When a neutral Ti-on-Pt antisite (site 1 of 2) in TiPt3Te8 (space group P-3m1) (36-atom cell) is calculated with r²SCAN+rVV10, the density of electronic states g(E) within roughly 0.4 eV on either side of the Fermi level is 0.520 states/eV per atom.
When Ni substituting for Zn in zinc-blende ZnS (space group F-43m) (1 in 16) is calculated with r2SCAN, the total spin moment per cell is 2 μB and the highest spin moment of any atom is 1.351 μB.